First-principles data

| formula | symmetry | system | theory | magnetization M [μB/atom] |
|---|---|---|---|---|
| double perovskite Ba2BiErO6 | - | using the Ba2ErSbO6 cell parameters | DFT-r2SCAN | 0.3 |
| MoP5Ta2Ti2 | P-6m2, No. 187 | - | DFT-r2SCAN | 0.2 |
| MgNi2Ti | Fm-3m, No. 225 | using the MgZrNi2 cell parameters | r2SCAN-L | 0.0 |
| Mg2VO4 | C2/m | - | optB86b-vdW+U | 0.1 |